First-principles data

TiN (Fm-3m), open step along [11-2] on the Ti-ended (111) surface, unreconstructed, one layer high by LDA on rescaled PBEsol geometries (remark: not checked against measurements; the unreconstructed terrace may be unstable against steps; fitted to a few narrow terraces) → step-step repulsion coefficient A (in an energy per length of A/w² for terraces of width w) 635 meV Å
copper (Cu) (Fm-3m), [001]-oriented step edge on the (110) face, no reconstruction, monolayer-high by RPBE on rescaled PBEsol geometries (remark: not checked against measurements; not resolved from the numerical error) → step-step repulsion coefficient A (in an energy per length of A/w² for terraces of width w) 15 meV Å